According to r²SCAN, a V_O defect in the vicinity of the interface between a-Al2O3 and the (11-20) surface of ZnO (1.7 Å into the amorphous Al2O3 from interface 1, total charge +2, reaction: H in the O vacancy + H on a nearby anion → the vacancy + H2) (remark: one path at one site in one model; only H's modes are counted; not checked against measurements) has a zero-point correction to the forward barrier (with hydrogen) of -0.131 eV, a zero-point correction to the forward barrier (with deuterium) of -0.093 eV, a zero-point correction to the reverse barrier (with hydrogen) of -0.057 eV, a zero-point correction to the reverse barrier (with deuterium) of -0.040 eV, a zero-point correction to the reaction energy (with hydrogen) of -0.075 eV and a zero-point correction to the reaction energy (with deuterium) of -0.053 eV.
At the r²SCAN level, Si dangling bond back-bonded to one Ge, one O and one Si near the interface of HfO2/SiO2 on Si0.5Ge0.5(001) pseudomorphically strained to Si (0.7 Å into the Si0.5Ge0.5 from interface 1, the upper (001) face of Si0.5Ge0.5 against SiO2, total charge +1, reaction: Si-H + H in a bond of the channel → bare Si + H2) (remark: one path at one site in one model; only H's modes are counted; the same calculation in HSE06 missed its lab check) shows a zero-point correction to the forward barrier (with hydrogen) of -0.093 eV, a zero-point correction to the forward barrier (with deuterium) of -0.066 eV, a zero-point correction to the reverse barrier (with hydrogen) of -0.005 eV, a zero-point correction to the reverse barrier (with deuterium) of -0.004 eV, a zero-point correction to the reaction energy (with hydrogen) of -0.088 eV and a zero-point correction to the reaction energy (with deuterium) of -0.062 eV.
According to r²SCAN, a near-interface As dangling bond with two As-Ga back bonds in Al2O3/As-terminated GaAs(001) (0.7 Å into the GaAs from interface 1, the upper As-terminated (001) face of GaAs against Al2O3, total charge 0, reaction: As-H → H in one of that atom's back bonds) (remark: one path at one site in one model; the bonds that change differ from those named; the products have a lower arrangement; only H's modes are counted, with one too many at the saddle; not checked against measurements) has a zero-point correction to the forward barrier (with hydrogen) of -0.015 eV, a zero-point correction to the forward barrier (with deuterium) of -0.011 eV, a zero-point correction to the reverse barrier (with hydrogen) of -0.002 eV, a zero-point correction to the reverse barrier (with deuterium) of -0.001 eV, a zero-point correction to the reaction energy (with hydrogen) of -0.013 eV and a zero-point correction to the reaction energy (with deuterium) of -0.009 eV.
According to r²SCAN, a Si dangling bond back-bonded to three Si atoms near the SiO2/Si(001) interface (0.7 Å into the Si from interface 2, total charge 0, reaction: Si-H + H2O → Si-OH + H2) (remark: one path at one site in one model; only H's modes are counted; not checked against measurements) has a zero-point correction to the forward barrier (with hydrogen) of -0.153 eV, a zero-point correction to the forward barrier (with deuterium) of -0.108 eV, a zero-point correction to the reverse barrier (with hydrogen) of 0.007 eV, a zero-point correction to the reverse barrier (with deuterium) of 0.005 eV, a zero-point correction to the reaction energy (with hydrogen) of -0.160 eV and a zero-point correction to the reaction energy (with deuterium) of -0.113 eV.
According to r²SCAN, a Si dangling bond backed by two Si and one Ge near the SiO2/Si0.5Ge0.5(001) interface, with the Si0.5Ge0.5 strained to Si (0.8 Å into the Si0.5Ge0.5 from interface 2, total charge 0, reaction: Si• + HCl → Si-Cl + H) (remark: one path at one site in one model; a route with other bond changes is lower; the released atom ends up bonded, not free; more than one step, with one saddle converged; only H's modes are counted; not checked against measurements) has a zero-point correction to the forward barrier (with hydrogen) of -0.136 eV, a zero-point correction to the forward barrier (with deuterium) of -0.097 eV, a zero-point correction to the reverse barrier (with hydrogen) of -0.123 eV, a zero-point correction to the reverse barrier (with deuterium) of -0.087 eV, a zero-point correction to the reaction energy (with hydrogen) of -0.014 eV and a zero-point correction to the reaction energy (with deuterium) of -0.010 eV.
According to r²SCAN, a Ga DB backed by three N atoms near the interface of SiO2 with the polar faces of GaN (0.7 Å into the GaN from interface 1, the Ga face, (0001), of GaN against SiO2, total charge 0, reaction: among the atoms of Ga-H + HF, a step that breaks Ga-H and F-H and forms Ga-F, Ga-H and H-H) (remark: one path at one site in one model; a more direct path may be much lower; an end point may not be fully relaxed; the path dips below its start; the path dips below its end; r2SCAN's zero-point terms may not suit the hybrids; only H's modes are counted, with one too many at the saddle; not checked against measurements) has a zero-point correction to the forward barrier (with hydrogen) of -0.023 eV, a zero-point correction to the forward barrier (with deuterium) of -0.017 eV, a zero-point correction to the reverse barrier (with hydrogen) of 0.010 eV, a zero-point correction to the reverse barrier (with deuterium) of 0.007 eV, a zero-point correction to the reaction energy (with hydrogen) of -0.033 eV and a zero-point correction to the reaction energy (with deuterium) of -0.023 eV.
According to r²SCAN, an O vacancy near the interface of SiO2 on Si0.75Ge0.25(001) strained to Si (5.7 Å into the amorphous SiO2 from interface 1, total charge 0, reaction: Si-Si + HF → Si-F + H-Si) (remark: one path at one site in one model; the reactants have a lower arrangement; only H's modes are counted; not checked against measurements) has a zero-point correction to the forward barrier (with hydrogen) of -0.155 eV, a zero-point correction to the forward barrier (with deuterium) of -0.110 eV, a zero-point correction to the reverse barrier (with hydrogen) of -0.110 eV, a zero-point correction to the reverse barrier (with deuterium) of -0.078 eV, a zero-point correction to the reaction energy (with hydrogen) of -0.045 eV and a zero-point correction to the reaction energy (with deuterium) of -0.032 eV.
According to r²SCAN, near-interface V_N, SiO2 on the polar faces of Al0.25Ga0.75N (0.7 Å into the Al0.25Ga0.75N from interface 2, the N face, (000-1), of Al0.25Ga0.75N against SiO2, total charge +2, reaction: H in the N vacancy → the vacancy + H on a nearby anion) (remark: one path at one site in one model; may include a change elsewhere in the stack; the products have a lower arrangement; only H's modes are counted; not checked against measurements) has a zero-point correction to the forward barrier (with hydrogen) of -0.062 eV, a zero-point correction to the forward barrier (with deuterium) of -0.044 eV, a zero-point correction to the reverse barrier (with hydrogen) of -0.151 eV, a zero-point correction to the reverse barrier (with deuterium) of -0.107 eV, a zero-point correction to the reaction energy (with hydrogen) of 0.089 eV and a zero-point correction to the reaction energy (with deuterium) of 0.063 eV.
According to rev-vdW-DF2, the reaction MoH2Cp2* + H* → MoHCp2* + H2* on Mo(111) (remark: the barrier may be far too high, as the path may not begin at the reactant's lowest pose) has a zero-point correction to the forward barrier of -0.03 eV.
At the r²SCAN level, near-interface O vacancy in GeO2/Ge(001) (5.1 Å into the amorphous GeO2 from interface 2, total charge 0, reaction: Ge-Ge + HF → Ge-F + H-Ge) (remark: one path at one site in one model; may include a change elsewhere in the stack; only H's modes are counted, with one too many at the saddle; not checked against measurements) shows a zero-point correction to the forward barrier (with hydrogen) of -0.060 eV, a zero-point correction to the forward barrier (with deuterium) of -0.043 eV, a zero-point correction to the reverse barrier (with hydrogen) of -0.002 eV, a zero-point correction to the reverse barrier (with deuterium) of -0.001 eV, a zero-point correction to the reaction energy (with hydrogen) of -0.058 eV and a zero-point correction to the reaction energy (with deuterium) of -0.041 eV.
According to r²SCAN, a Si dangling bond back-bonded to three Si atoms near the HfSiO4/Si(001) interface (0.6 Å into the Si from interface 1, the upper (001) face of Si against HfSiO4, total charge +1, reaction: Si-H + H on an anion → bare Si + H2) (remark: one path at one site in one model; the H2 is bound to the site; the reactants have a lower arrangement; only H's modes are counted, with one too many at the saddle; the same calculation in HSE06 missed its lab check) has a zero-point correction to the forward barrier (with hydrogen) of -0.116 eV, a zero-point correction to the forward barrier (with deuterium) of -0.082 eV, a zero-point correction to the reverse barrier (with hydrogen) of -0.019 eV, a zero-point correction to the reverse barrier (with deuterium) of -0.014 eV, a zero-point correction to the reaction energy (with hydrogen) of -0.097 eV and a zero-point correction to the reaction energy (with deuterium) of -0.069 eV.
At the r²SCAN level, an O vacancy near the interface of HfO2/SiO2 on Si0.75Ge0.25(001) strained to Si (0.7 Å into the amorphous SiO2 from interface 1, the upper (001) face of Si0.75Ge0.25 against SiO2, total charge 0, reaction: Si-Si + HF → Si-F + H-Si) (remark: one path at one site in one model; the products have a lower arrangement; only H's modes are counted; not checked against measurements) shows a zero-point correction to the forward barrier (with hydrogen) of -0.174 eV, a zero-point correction to the forward barrier (with deuterium) of -0.123 eV, a zero-point correction to the reverse barrier (with hydrogen) of -0.100 eV, a zero-point correction to the reverse barrier (with deuterium) of -0.071 eV, a zero-point correction to the reaction energy (with hydrogen) of -0.073 eV and a zero-point correction to the reaction energy (with deuterium) of -0.052 eV.
At the r²SCAN level, a Si dangling bond (backed by three Si) near the interface of HfO2 on Si(001) (0.7 Å into the Si from interface 2, the lower (001) face of Si against HfO2, total charge 0, reaction: Si-Cl + H2O → Si-OH + HCl) (remark: one path at one site in one model; an end point may not be fully relaxed; more than one step, with one saddle converged; the path dips below its end; only H's modes are counted, with one too many at the saddle; not checked against measurements) shows a zero-point correction to the forward barrier (with hydrogen) of -0.030 eV, a zero-point correction to the forward barrier (with deuterium) of -0.022 eV, a zero-point correction to the reverse barrier (with hydrogen) of 0.102 eV, a zero-point correction to the reverse barrier (with deuterium) of 0.072 eV, a zero-point correction to the reaction energy (with hydrogen) of -0.132 eV and a zero-point correction to the reaction energy (with deuterium) of -0.094 eV.
According to r²SCAN, a Si dangling bond (three C back bonds) near the interface of SiO2 with the polar faces of 4H-SiC (0.8 Å into the 4H-SiC from interface 1, the Si face, (0001), of 4H-SiC against SiO2, total charge 0, reaction: Si• + H2S → Si-SH + H) (remark: one path at one site in one model; the end is hardly a minimum; more than one step, with one saddle converged; only H's modes are counted; not checked against measurements) has a zero-point correction to the forward barrier (with hydrogen) of -0.208 eV, a zero-point correction to the forward barrier (with deuterium) of -0.147 eV, a zero-point correction to the reverse barrier (with hydrogen) of -0.008 eV, a zero-point correction to the reverse barrier (with deuterium) of -0.005 eV, a zero-point correction to the reaction energy (with hydrogen) of -0.201 eV and a zero-point correction to the reaction energy (with deuterium) of -0.142 eV.